When Zn2SnO4 (P4122) with Mo replacing 25% of the Sn atoms, i.e. 3.1×10²¹ Mo atoms per cm³ (without spin-orbit coupling, periodic arrangement of neutral dopant atoms, undoped bulk r2SCAN cell dimensions) is calculated with r2SCAN (remark: not checked against measurements), the Mo contribution to the conduction band minimum is 5.5 % and the conduction band edge spin splitting (minority minus majority) is 0.039 eV.